Simulation summary

Tl3CoBr5 in I4/mcm | r2SCAN+U+rVV10 shifted to the HSE06 gap | refractive index for 589 nm light polarised normal to the c axis: 2.26 | refractive index along the c axis at 589 nm: 2.21
RbLiMgS2 in I-4m2 | r2SCAN shifted to the HSE06 gap | refractive index for 589 nm light polarised normal to the c axis: 1.97 | refractive index along the c axis at 589 nm: 1.95
NiV2O6 in P-31m | r2SCAN+U shifted to the HSE06 gap | refractive index for 589 nm light polarised normal to the c axis: 3.43 | refractive index along the c axis at 589 nm: 3.00
C16H17F3N2O2 in P-1 | r2SCAN+rVV10 shifted to the HSE06 gap | refractive index for 589 nm light polarised perpendicular to (010): 1.64 | n (λ = 589 nm, E at 22° to a): 1.69 | refractive index at 24° from [001] at a wavelength of 589 nm: 2.06
NaBaIF2 in P4mm | r2SCAN+rVV10 shifted to the HSE06 gap | refractive index for 589 nm light polarised normal to the c axis: 1.69 | refractive index along the c axis at 589 nm: 1.65
ReO3Cl in P21/c | r2SCAN+rVV10 shifted to the HSE06 gap | n (λ = 589 nm, E at 19° to a): 2.03 | real part of the refractive index for E ∥ b at 589 nm: 2.05 | refractive index at 52° from [001] at a wavelength of 589 nm: 2.06
CaV4O8 in C2/m | r2SCAN+U shifted to the HSE06 gap | real part of the refractive index for E ∥ b at 589 nm: 1.95 | n(589 nm, E ⊥ ab): 1.95 | index of refraction for a-polarized light (589 nm): 3.28
Y4MgCr3O12 in P-1 | r2SCAN+U shifted to the HSE06 gap | refractive index at 24° from [001] at a wavelength of 589 nm: 2.06 | n (λ = 589 nm, E at 10° to a): 2.22 | principal refractive index at 589 nm (23° from b): 2.27
K4Ti3S14 in C2/c | r2SCAN shifted to the HSE06 gap | real part of the refractive index for E ∥ b at 589 nm: 2.48 | refractive index at 9° from [001] at a wavelength of 589 nm: 2.49 | n(589 nm) nearly ⊥ bc: 3.00
KAg2IrCl6 in R-3 | r2SCAN+rVV10 shifted to the HSE06 gap | refractive index for 589 nm light polarised normal to the c axis: 1.93 | refractive index along the c axis at 589 nm: 1.85
LaC2BrO6 in C2/c | r2SCAN shifted to the HSE06 gap | real part of the refractive index for E ∥ b at 589 nm: 1.68 | n (λ = 589 nm, E at 17° to a): 1.70 | refractive index at 52° from [001] at a wavelength of 589 nm: 2.12
Ba4HfTi3O12 in I4mm | r2SCAN shifted to the HSE06 gap | refractive index for 589 nm light polarised normal to the c axis: 2.27 | refractive index along the c axis at 589 nm: 2.23